DFT results

LC-ωPBE-D3(BJ)/SMD//B3LYP-D4 run on HF + SiCl₂(OH)₂ reaction yielding HCl + SiFCl(OH)₂ in water, undissociated species, c = 1 mol/L, pure H2O as implicit solvent only (remark: checked against only a few measurements; the continuum hydrates HF too weakly) finished: Gibbs energy of reaction at 25 °C = -41.6 kJ/mol
r2SCAN-D4/SMD//B3LYP-D4 run on SiF(SiH₃)₃ + H₂O₂ reaction yielding SiF(SiH₃)₂(OSiH₃) + H₂O in water, undissociated species, c = 1 mol/L, pure H2O as implicit solvent only (remark: checked against only a few measurements) finished: Gibbs energy of reaction at 25 °C = -504.8 kJ/mol
LC-ωPBE-D3(BJ)/SMD//B3LYP-D4 run on H₂O₂ + SiH(SiH₃)(OSiH₃)₂ reaction yielding H₂O + SiH(OSiH₃)₃ in water, undissociated species, c = 1 mol/L, pure H2O as implicit solvent only (remark: checked against only a few measurements) finished: Gibbs energy of reaction at 25 °C = -540.3 kJ/mol
LC-ωPBE-D3(BJ)/SMD//B3LYP-D4 run on the aqueous reaction H2O2 + Si(OH)(OSiH3)3 → H2O + Si(OOH)(OSiH3)3, undissociated molecules at 1 mol/L in pure water, no explicit solvent (remark: checked against only a few measurements) finished: Gibbs energy of reaction at 25 °C = 28.0 kJ/mol
PBE0-D3(BJ)/SMD//B3LYP-D4 run on solution-phase reaction Si(OH)₃(NH₂) + H₃PO₄ → NH₃ + Si(OH)₃(OP(O)(OH)₂) with water as the solvent, undissociated species, c = 1 mol/L, pure H2O as implicit solvent only (remark: checked against only a few measurements) finished: Gibbs energy of reaction at 25 °C = -35.3 kJ/mol
LC-ωPBE-D3(BJ)/SMD//B3LYP-D4 run on transformation of Si(OSiH₃)₃(OP(O)(OH)₂) into SiF(OSiH₃)₂(OP(O)(OH)₂) by aqueous HF with SiH₃(OH) as the by-product, undissociated species, c = 1 mol/L, pure H2O as implicit solvent only (remark: checked against only a few measurements; the continuum hydrates HF too weakly) finished: Gibbs energy of reaction at 25 °C = -19.0 kJ/mol
ωB97M-V/SMD//B3LYP-D4 run on H₂O + GeHF(GeH₃)₂ reaction yielding GeH₄ + GeHF(OH)(GeH₃) in water, undissociated species, c = 1 mol/L, pure H2O as implicit solvent only (remark: checked against only a few measurements) finished: Gibbs energy of reaction at 25 °C = -17.0 kJ/mol, electronic energy of reaction = -0.2 kJ/mol
ωB97M-V/SMD//B3LYP-D4 run on HF + SiH(NH₂)₂(NHSiH₃) reaction yielding SiH₃(NH₂) + SiHF(NH₂)₂ in water, undissociated species, c = 1 mol/L, pure H2O as implicit solvent only (remark: checked against only a few measurements; the continuum hydrates HF too weakly) finished: Gibbs energy of reaction at 25 °C = -83.6 kJ/mol, electronic energy of reaction = -76.7 kJ/mol